Calculated properties

L21 ZrNi$_2$Al
functional: PET-OMAD-S (machine-learned potential)
remark: without LO-TO splitting
highest-frequency Γ mode without LO–TO splitting: 285 cm⁻¹